At the r2SCAN+rVV10 level, intragranular diffusion of O in bulk Mo (remark: the same calculation in r2SCAN missed its lab check; the path in the bulk is nearly flat, and its top is unsure) shows a diffusion barrier of interstitial O of 0.01 eV.